Computed values

formula; space group; system; theory; remark; result
SnCoTi; P6_3/mmc; (10-10) surface plane, film thickness 11.4 Å; GGA-PBEsol; -; workfunction 4.9 eV
Cu4RbSe3; P4/mmm; Zn(Cu), substituted fraction x = 1/16; DFT-LDA; doubtful: it includes the strain energy of another functional's geometry; ΔE_sub -0.7 eV
Pt5W; Cmmm; neutral V(W), 36 atoms per supercell; r²SCAN+SOC; -; density of electronic states g(E) within roughly 0.4 eV on either side of the Fermi level 0.838 states/eV per atom
AuNiBaP; P4/nmm; (100) surface plane, film thickness 3.9 Å; MVS; -; ionisation energy 4.5 eV
NbKO3; Amm2; neutral F(i), 30 atoms per supercell; DFT-LDA; -; "net spin magnetisation per cell 1 Bohr magnetons; largest local spin magnetic moment μ_spin 0.433 Bohr magnetons"
TiNbMo2N4; P-6m2; -; r²SCAN; -; density of electronic states g(E) within roughly 0.2 eV on either side of the Fermi level 0.401 states/eV per atom
ordered Zn2Sn0.5Ge0.5O4; I-4m2; Cd(Zn), substituted fraction x = 1/8; GGA-PBEsol; -; "calculated width of the largest electronic gap close to EF 0.747 eV; calculated highest occupied to lowest unoccupied eigenvalue gap 0.747 eV"
RhCo6Pt; P4/mmm; -; GGA-PBEsol; -; "density of electronic states g(E) within roughly 0.4 eV on either side of the Fermi level 1.271 states/eV per atom; spin polarization ratio near the Fermi energy -42.89 %; largest local spin magnetic moment μ_spin 1.752 Bohr magnetons"
ZnAl3Au2Sc3; Cm; -; optB86b-vdW; doubtful: it includes the strain energy of another functional's geometry; ΔH_mix relative to Sc3Au2Zn4 (C2/m) and Sc3Au2Al4 (C2/m) -11.26 meV/atom
Zr3Co3ZnHg2; Amm2; -; MACE-MPA-0 (machine-learned potential); -; atomic volume 17 Å³ per atom
ZrCaGe2O7; C2; -; HSE; -; calculated bandgap energy 6.0 eV
ordered Mg0.25Hg0.5Zn0.25Te; Cm; -; r²SCAN; -; "lattice constant a 7.848 Å; unit cell dimension b 4.543 Å; c-axis length 14.96 Å; density 6.233 g/cm3; mean nearest-neighbor separation 2.762 Å; average distance from Mg to its 4 nearest neighbors 2.786 Å"